[WC] Ga3InSb2As2 (space group Amm2) (remark: doubtful: it includes the strain energy of another functional's geometry): energy relative to the composition-weighted average of InGa3Sb4 and InGa3As4 in their Amm2 forms = 27.60 meV/atom
[WC] Ga3InSbAs3 (space group Amm2) (remark: doubtful: it includes the strain energy of another functional's geometry): energy relative to the composition-weighted average of InGa3Sb4 and InGa3As4 in their Amm2 forms = 45.57 meV/atom